First-principles data

the gas-phase reaction TaF5(NCMe) → TaF5 + MeCN (NCMe: acetonitrile) was studied in ωB97M-V//PBE0-D3(BJ) (remark: not checked against measurements), where its reaction free energy at 500 K and 1 bar equals 21 kJ/mol and its reaction free energy at 700 K and 1 bar equals -8 kJ/mol.